DFT results

TASK run on cubic Sm₂MgS₄ [Fd3̄m, No. 227] (remark: 4f levels left out) finished: excess of the minimum direct energy gap over E_g (DFT, TASK functional) = 0.00 eV
TASK run on LaAg3Sc2O6 [P63/mcm] finished: excess of the minimum direct energy gap over E_g (DFT, TASK functional) = 0.00 eV
TASK run on rhombohedral CaAs₂O₆ [R3, No. 146] finished: excess of the minimum direct energy gap over E_g (DFT, TASK functional) = 0.00 eV
TASK run on spinel Y₂MgS₄ finished: excess of the minimum direct energy gap over E_g (DFT, TASK functional) = 0.00 eV
TASK run on triclinic VPO₅ (vanadyl phosphate) [P1̄, No. 2] finished: excess of the minimum direct energy gap over E_g (DFT, TASK functional) = 0.02 eV
TASK run on Ca2SnS4 [Cmcm] finished: excess of the minimum direct energy gap over E_g (DFT, TASK functional) = 0.06 eV
TASK run on trigonal KLaAg₆Sc₃TaO₁₂ [P312, No. 149] finished: excess of the minimum direct energy gap over E_g (DFT, TASK functional) = 0.00 eV
TASK run on tetragonal P₄Se₂S₈ [I4₁/amd, No. 141] finished: excess of the minimum direct energy gap over E_g (DFT, TASK functional) = 0.02 eV
TASK run on orthorhombic Cs₂AuBi [Cmcm, No. 63] finished: excess of the minimum direct energy gap over E_g (DFT, TASK functional) = 0.09 eV